DFT results

[HSE06 on r2SCAN geometries] amorphous InGaZnO4 of low density (5.24 g/cm³), Zn atom (bonded to 4 O; 3.73 Å from the defect) at interstitial H (charge -1; as a hydroxyl; nearest metals Ga at 2.5 Å, In at 2.6 Å, Zn at 2.8 Å, In at 3.0 Å and In at 3.1 Å) (remark: such values missed their lab check; a learned potential made the glass; metals trap two of the electrons, and in HSE06 such forms are almost never as stable as charge +1): ⁶⁷Zn NMR quadrupolar coupling parameter C_Q = 20.9 MHz